H-terminated Si(110) (one H per top Si atom) with 3.2 HCl per nm² adsorbed, removal of one surface atom as SiCl4(g), surface unit cell of 1.25 nm² | RPBE//r2SCAN+rVV10 (remark: not checked against measurements; a rebuilt layer, which a real surface needn't reach; an upper bound) | removal energy at the easiest site found, with any ligands taken from the surface: 1.65 eV